Calculated properties

cluster of 6 rhodium atoms on hydroxylated monoclinic HfO2(-111) with terminal and bridging OH densities of 2.3 and 2.3 per nm², lowest form found, unreacted with the surface by rev-vdW-DF2 (remark: the same calculation in r2SCAN+rVV10 missed its lab check) → E_form per atom (vs. bulk metal) 2.05 eV, mean adsorption energy per atom relative to free atoms (positive = exothermic) 4.06 eV